DFT results

According to PBEsol, TiCuZnCd (space group Pmmm) (remark: doubtful) has a mean Fermi velocity of 3.197 10⁵ m/s.

At the BEEF-vdW level, PtCd3 (space group P4/mmm) (remark: doubtful) shows a mean Fermi velocity of 8.274 10⁵ m/s.

According to WC, AuCa (space group Cmcm) (remark: doubtful) has a mean Fermi velocity of 5.185 10⁵ m/s.

At the PBEsol level, Zr2MgAl (space group Cmmm) (on the lattice of Zr2ZnAl) (remark: doubtful) shows a mean Fermi velocity of 3.237 10⁵ m/s.